monoclinic Pd2Au3In2 in C2/m, monoclinic
functional: PBEsol
remark: without LO-TO splitting
top zone-centre optical mode: 169 cm^-1

rhombohedral CdZnSeTe in R3m, rhombohedral
functional: Stillinger-Weber (force field)
remark: without LO-TO splitting
top zone-centre optical mode: 301 cm^-1